formula, case, method, remark, stable charge across the gap of Si [e]
Si vacancy with added 4 H near the interface of SiO2 on Si(001) (model 3), "Si side of interface 1, d = 3.4 Å", HSE, one site in one model; shallow levels aren't counted, 0.00